DFT results

At the GGA-PBEsol level, a MnSi2VY(100) slab (I-4m2) (5.7 Å thick film) (remark: doubtful) shows an average nearest-neighbour interatomic distance of 2.485 Å, a film thickness (nucleus to nucleus) of 3.936 Å and a shortest interatomic contact of 2.345 Å.